{"compound": "CuPt-ordered In₀.₅Ga₀.₅Sb(112̄0)", "system": "4.4 Å thin film", "method": "DFT-LDA", "electron affinity χ [eV]": 4.04}
{"compound": "rhombohedral GeBi₂Te₄", "space_group": "R3m, no. 160", "system": "two-dimensional structure, number of layers: 1", "method": "rSCAN", "remark": "doubtful", "electron affinity χ [eV]": 4.82}
{"compound": "orthorhombic Pb₂SnSeTe₂(100)", "space_group": "Imm2, no. 44", "system": "4.4 Å thin film", "method": "DFT (PBEsol)", "electron affinity χ [eV]": 3.62}
{"compound": "trigonal Ga₂AlSbAs₂(112̄0)", "space_group": "P3m1, no. 156", "system": "8.2 Å thin film", "method": "PBE+D3(BJ)", "electron affinity χ [eV]": 4.05}